| Crystal | Symmetry | Case | Functional | Remark | Result |
|---|---|---|---|---|---|
| amorphous indium-gallium oxide (1:5 In:Ga) | - | O atom (neighbours Ga at 1.82 Å (which has 4 O), Ga at 1.83 Å (4 O), In at 2.14 Å (4 O); 5.56 Å from the defect) at an O vacancy holding one H (charge 0; as H on metal; the missing O was bonded to 1 In and 2 Ga; nearest metals Ga at 1.8 Å, In at 2.1 Å, Ga at 2.7 Å, Ga at 3.5 Å and Ga at 3.6 Å) | LAK on r2SCAN geometries | not checked against measurements; a learned potential made the glass; it may ionize in a larger cell; this form is never the stable one in HSE06 | isotropic ¹⁷O hyperfine coupling -164 MHz; principal ¹⁷O hyperfine value (smallest in size) -158 MHz; principal ¹⁷O hyperfine value (middle in size) -159 MHz; principal ¹⁷O hyperfine value (largest in size) -175 MHz |
| gas-phase reaction V(tBu)4 → VH(tBu)3 + Me2C=CH2 | - | - | transition-state theory on PBE0-D3(BJ) | not checked against measurements | log10 of the high-pressure rate constant in s⁻¹ (200 °C) -3.4; log10 of the high-pressure rate constant in s⁻¹ (300 °C) -0.7; log10 of the high-pressure rate constant in s⁻¹ (400 °C) 1.2 |
| the gas-phase dissociation SnH2F2⁺ → SnHF2⁺ + H | - | - | ωB97M-V//ωB97X-D3(BJ) | not checked against measurements | dissociation energy at 0 K 0.25 eV |
| surface reaction HCHO_ads → CH2_ads + O_ads on single-crystal Ir(211) | - | - | rev-vdW-DF2 | not checked against measurements | reaction energy (each species adsorbed separately) -0.66 eV |
| wurtzite ZnO | P63mc | Ru dopant on a Zn site (Ru_Zn), charge +3, spin 1/2, about Cs symmetry, nucleus: O with 1 Ru at 1.77 Å and 2 Zn at 2.17 Å, 1.77 Å from the atom with the most spin | r2SCAN on HSE06 geometries | the sign means little, as η is near 1 | quadrupole coupling eQVzz/h of ¹⁷O -4.06 MHz |
| amorphous In-Ga-Zn oxide (In:Ga:Zn = 1:1:2) | - | Zn atom (bonded to 4 O at 1.83 to 2.08 Å), defect-free, quenched sample 4 | HSE06 on r2SCAN geometries | such values missed their lab check; a learned potential made the glass | quadrupole coupling C_Q of ⁶⁷Zn -31.6 MHz |
| gaseous RuCl2Br2⁺ | - | doublet, cation of: dibromodichlororuthenium | B2GP-PLYP-D3(BJ)//ωB97X-D3(BJ) | - | electronic energy of the quartet relative to the doublet 0.40 eV |
| pseudomorphic Rh on monolayer h-BN | - | - | r2SCAN+rVV10 | this method missed its lab check on wetting | energy per atom to add monolayer 1 from the unstrained bulk metal (negative if it wets) 1.81 eV; energy per atom to add monolayer 2 from the unstrained bulk metal 0.19 eV; energy per atom to add monolayer 3 from the unstrained bulk metal 0.43 eV; change in surface energy from the first monolayer, against the bulk metal 5.37 J/m²; binding energy per atom of the first monolayer against free atoms (positive if bound) 3.97 eV |
| a free-standing (111) film of 2 cation layers cut from polar orthorhombic (Pca21) HfO2 | - | polar axis c, with 4 H2O taken up on each face per 45 Å² cell | one-shot HSE06 on r2SCAN+rVV10 orbitals and geometries | the same calculation in r2SCAN+rVV10 missed its lab check; includes the effect of the field from its faces' net charge | energy change from the bare film (per H2O taken up, negative if favorable) -0.989 eV |
| hydrogenated amorphous silicon carbonitride (SiCN:H) with 39% H (modelled as Si36N22C28H54) | - | one NH3 molecule, at one cell's bottleneck, centred 1.88 Å from the nearest atom of the undisturbed glass, closest contact H to H 1.65 Å | r2SCAN on r2SCAN+rVV10 geometries | not checked against measurements; the glass is a bond-switching model; a lower path may be missing | barrier to permeation (highest point of the easiest path through the glass, relative to the free gas) 0.33 eV; barrier to diffusion (highest point of the easiest path through the glass, relative to the lowest site) 1.40 eV |
| hydroxylated monoclinic ZrO2(-111), with 4.5 bridging OH per nm² | - | surface O atom (bonded to Zr, and to Hf of the adsorbate; accepting an H bond from O; 0.4 Å above the adsorbate-free surface's top heavy atom) beside the adsorbed product of the step O-H* + Hf(NMe2)4 → O-Hf(NMe2)3* + HNMe2, coverage 0.75 per nm² | PBEsol ΔSCF on r2SCAN+rVV10 geometries | its lab check passed, but had no case like this; the product may have lower forms | core-level O 1s binding energy (from the vacuum level of the adsorbate-free surface, calibrated to one measured line) 534.62 eV; core-level O 1s binding-energy shift (relative to the substrate's own line) -0.21 eV |
| O-transfer step from adsorbed CF3C(O)CC(O)CF2O to the Cu(111) surface, CF3C(O)CC(O)CF2O* → CF2C(O)CC(CF3)O* + O* | - | - | harmonic transition-state theory on rev-vdW-DF2 | this method missed its lab check on barriers | log10 of the forward rate constant in s⁻¹ (200 °C) -1.8; log10 of the forward rate constant in s⁻¹ (300 °C) 0.8; log10 of the forward rate constant in s⁻¹ (400 °C) 2.7; log10 of the backward rate constant in s⁻¹ (300 °C, per site at unit coverages) 10.4 |
| inward C diffusion at Mo(110) | - | 1.8 C atoms/nm², from its most stable site up to 2.15 Å deep to that 2.15 to 4.3 Å deep | BEEF-vdW + harmonic transition-state theory on rescaled rev-vdW-DF2 geometries and vibrations | - | log10 of the rate constant in s⁻¹ (200 °C) -8.5; log10 of the rate constant in s⁻¹ (300 °C) -4.8; log10 of the rate constant in s⁻¹ (400 °C) -2.1 |
| gaseous AlO2⁺ | - | singlet, rearranged, cation of: aluminium dioxide | ωB97X-D3(BJ) | a ground state's spin is unsure | zero-point energy 0.154 eV |
| amorphous InGaZnO4 with a low mass density of 5.24 g cm⁻³ | - | O atom (bonded to 1 In and 3 Zn; 3.15 Å from the defect) at interstitial H (charge -1; as a hydroxyl; nearest metals Zn at 2.4 Å, Ga at 2.6 Å, In at 2.6 Å, In at 2.7 Å and Ga at 2.9 Å) | LAK on r2SCAN geometries | such values missed their lab check; a learned potential made the glass; metals trap two of the electrons, and in HSE06 such forms are almost never as stable as charge +1 | quadrupole coupling C_Q of ¹⁷O 1.75 MHz |
| diamond cubic Si | Fd-3m | Bi on Si's site next to C on Si's site, charge +1, C3v symmetry | HSE06 at r2SCAN's lattice | - | mean distance from C to 3 Si neighbours (for the defect's C, 64-site cell, one k-point) 1.988 Å |
| reaction W(N(CH3)2)2* + H* → W(N(CH3)2)* + HN(CH3)2* on Si-terminated tetragonal WSi2(112) | - | - | harmonic transition-state theory on rev-vdW-DF2 | this method missed its lab check on barriers; only an estimate, as no saddle converged | log10 of the forward rate constant in s⁻¹ (200 °C, per site at unit coverages) -0.4; log10 of the forward rate constant in s⁻¹ (300 °C, per site at unit coverages) 2.2; log10 of the forward rate constant in s⁻¹ (400 °C, per site at unit coverages) 4.1; log10 of the backward rate constant in s⁻¹ (300 °C, per site at unit coverages) 4.8 |
| Ru | P63/mmc | cleavage through a sheet of Sc on Ru sites in the (0001) plane, 3.95 Sc per nm² or 1 per 4 primitive cells of the plane, neutral cell, cut between atomic planes 2.13 Å apart | r²SCAN | not checked against measurements | change in the rigid work of separation per Sc atom (from the pure crystal's) -0.81 eV; peak traction (in rigid separation) 35.0 GPa; relative change in the peak traction (from the pure crystal's) -11.7 % |
| gaseous CoCl2(PMe3) | - | name: dichloro(trimethylphosphine)cobalt | binary-encounter-Bethe (BEB) theory on Hartree-Fock orbitals with an ωB97M-V threshold | not checked against measurements; its ionization threshold is unsure; Hartree-Fock's electronic state may differ from DFT's | electron-impact ionization rate coefficient (Maxwellian electrons, kT = 2 eV) 4.2e-16 m³/s; electron-impact ionization rate coefficient (Maxwellian electrons, kT = 3 eV) 3.7e-15 m³/s; electron-impact ionization rate coefficient (Maxwellian electrons, kT = 5 eV) 2.5e-14 m³/s; electron-impact ionization rate coefficient (Maxwellian electrons, kT = 10 eV) 1.4e-13 m³/s |
| the reaction 2 Ru(chd)(CO)3(g) + 3 SiH2I2(g) → Ru2Si3(s) + 2 chd(g) + 6 CO(g) + 3 H2(g) + 3 I2(g) | - | chd: 1,3-cyclohexadiene | CCSD(T) with measured sublimation enthalpies and rev-vdW-DF2's formation energy of the solid | - | reaction enthalpy at 298 K 4.21 eV |
| amorphous indium-gallium oxide (1:1 In:Ga) | - | O atom (neighbours In at 2.12 Å (which has 5 O), In at 2.17 Å (6 O), In at 2.20 Å (6 O), In at 2.30 Å (6 O)), defect-free, quenched sample 3 | r2SCAN ΔSCF | not checked against measurements; a learned potential made the glass | core-level O 1s binding-energy shift (relative to its element's mean in the defect-free film) -0.11 eV |
| the reaction CH3O* → CH3* + O* on Si-terminated ZrSi2(021) (axes c < a < b) | - | - | harmonic transition-state theory on optB88-vdW//rev-vdW-DF2 | the same calculation in rev-vdW-DF2 missed its lab check on barriers | log10 of the forward rate constant in s⁻¹ (200 °C) -1.8; log10 of the forward rate constant in s⁻¹ (300 °C) 0.8; log10 of the forward rate constant in s⁻¹ (400 °C) 2.7; log10 of the backward rate constant in s⁻¹ (300 °C, per site at unit coverages) -11.6 |
| hydrogen interstitial (H_i) in amorphous In-Ga oxide with In:Ga = 2:1 | - | 180-atom sample no. 3, Fermi level at the conduction band minimum, against ½H2 | HSE06 | a learned potential made the glass; the activation energy is too high, to judge by measurements | lowest formation energy plus long-range migration barrier (charge +1) 0.10 eV |
| gas-phase formation of Ir(CH3O)F5 and HF from IrF6 and CH3OH by protonolysis | - | - | transition-state theory with Eckart tunneling on PBE0-D3(BJ)//ωB97X-D3(BJ) | the same calculation in ωB97M-V missed its lab check on rates; strong spin-orbit coupling is left out | log10 of the rate constant in cm³ molecule⁻¹ s⁻¹ (100 °C, high-pressure limit) -26.9; log10 of the rate constant in cm³ molecule⁻¹ s⁻¹ (200 °C, high-pressure limit) -23.7; log10 of the rate constant in cm³ molecule⁻¹ s⁻¹ (300 °C, high-pressure limit) -21.6; log10 of the rate constant in cm³ molecule⁻¹ s⁻¹ (400 °C, high-pressure limit) -20.1 |
| 4H-SiC | - | C self-interstitial adjacent to an Al dopant on a Si site (C_i–Al_Si), 4H polytype, charge 0, spin 1/2, on the quasi-cubic site of Si, about Cs symmetry, nucleus: Si with 5 C at 1.84 to 1.98 Å, 1.98 Å from the atom with the most spin | DD-PBE0 on HSE06 geometries | the isotropic part lacks core polarization | isotropic ²⁹Si hyperfine coupling a 25.9 MHz; axial ²⁹Si hyperfine coupling b (A∥ = a + 2b) 1.63 MHz |
| a 5-atom Ti cluster on Ta(110) | - | unreacted with the surface | RPBE | the same calculation in r2SCAN+rVV10 missed its lab check | energy of the heaped or upright form less the flat-lying form 1.43 eV |
| wurtzite-structure GaN with 41.7% of its cation sites occupied by Lu | - | stress-free, one quasi-random Ga28Lu20N48 cell, single domain | HSE06 | not checked against measurements | piezoelectric constant e33 1.83 C/m²; piezoelectric constant e31 -0.56 C/m²; piezoelectric constant e15 -0.26 C/m²; piezoelectric constant e31,f of a clamped film -1.67 C/m² |
| NiAl | Pm-3m | free-standing 3.04 nm thick (110) film, 15 atomic layers, with 8.6 O atoms/nm² adsorbed in an ordered layer on the top face, 300 K, current along [001] | r²SCAN | not checked against measurements | ballistic conductance per width (Fermi level shifted by -0.2 eV) 32.1 G₀/nm; ballistic conductance per width (Fermi level shifted by -0.1 eV) 32.7 G₀/nm; ballistic conductance per width (Fermi level shifted by +0.1 eV) 31.3 G₀/nm; ballistic conductance per width (Fermi level shifted by +0.2 eV) 30.6 G₀/nm |
| reaction Rh(hfac)* + O* → Rh* + CF3C(O)2CHC(CF3)O* on Rh(211) | - | hfac: hexafluoroacetylacetonate | harmonic transition-state theory on rev-vdW-DF2 | this method missed its lab check on barriers | log10 of the forward rate constant in s⁻¹ (200 °C, per site at unit coverages) -4.1; log10 of the forward rate constant in s⁻¹ (300 °C, per site at unit coverages) -1.2; log10 of the forward rate constant in s⁻¹ (400 °C, per site at unit coverages) 0.9; log10 of the backward rate constant in s⁻¹ (300 °C, per site at unit coverages) 7.4 |
| NiSi2 | Fm-3m | stoichiometric crystal | RPBE + transition-state theory with r2SCAN vibrations | the same calculation in r2SCAN missed its lab check on diffusion in compounds; which defect holds an off-stoichiometry is unsure; leaves out a mechanism that could be faster | Arrhenius activation energy at 300 °C of the net-transport (not tracer) diffusivity of whole formula units 2.66 eV; log10 of the net-transport (not tracer) diffusivity of whole formula units in cm²/s at 100 °C -34.3; log10 of the net-transport (not tracer) diffusivity of whole formula units in cm²/s at 300 °C -21.9; log10 of the net-transport (not tracer) diffusivity of whole formula units in cm²/s at 400 °C -18.4 |
| surface reaction CH3CH_ads → CH3C_ads + H_ads on single-crystal W(110) | - | - | rev-vdW-DF2 | - | C-H distance in the transition state (breaking bond) 1.41 Å; magnitude of the transition state's imaginary frequency (rigid slab) 577 cm-1; net Bader charge on the adsorbate in the transition state -0.91 e |
| amorphous Al2O3 with 7.2 OH per nm² | - | reaction [C2H3O2]* + HfCl4 → Cl* + [C2H3O2]HfCl3* at a full inhibitor layer of acetic acid (bound by AcOH + OH* → C2H3O2* + H2O; 5.4 per nm²), 1.11 nm² cell | r2SCAN+rVV10 | one patch of a glass that a learned potential made; the reference layer relaxed to a lower form; the slab has a lower form | reacting Hf-O distance at the transition state 2.32 Å; reacting Cl-Al distance at the transition state 2.44 Å; reacting Hf-Cl distance at the transition state 3.35 Å |